Computed values

Pb2AlTaO6 [No. 225], fixed Ba2AlTaO6 cell; MACE-MPA-0 (machine-learned potential); lowest optical-branch frequency at the BZ center (negative for an imaginary mode) -52.04 1/cm
ordered Cd0.125Zn0.875S [No. 156], shear strain of +3.6% between the [0001] and [1-100] directions; DFT-PBE; lowest optical-branch frequency at the BZ center (negative for an imaginary mode) 28.96 1/cm; mean electronic dielectric constant ε∞ 6.004; direction-averaged n(0) 2.450